DFT (r2SCAN) gives the (110) facet of V-W-Cr compound V₂WCr (space group Fm3̄m) (slab: large) an adsorption energy of H by r2SCAN of -1.01 eV, an adsorption energy of S by r2SCAN of -3.26 eV and an adsorption energy of H less that of S by r2SCAN of 2.25 eV. HSE06 with spin-orbit coupling where it matters, over all directions predicts that the strontium cadmium oxide Sr₃CdO₄ (space group Pm3̄m) has an electron effective mass of 0.24 m_e. r2SCAN+rVV10 gives the (20-1) surface of Y3Pd4Al7 (space group C2/m) a surface energy of 1.6 J/m2. DFT (r2SCAN) gives the Ta-Nb-W compound Ta₆NbW₃ (space group P4/mmm) a volume of 17 Å³/atom.